Q: What does RPBE give for the S-substituted Σ5 (310)[001] STGB (Ru site) of CsCl-type RuAl (1.18 solute atoms per nm²) (remark: not checked against measurements)?
A: The E_seg (best site, relative to the matching site in bulk RuAl, negative if bound) is -2.29 eV.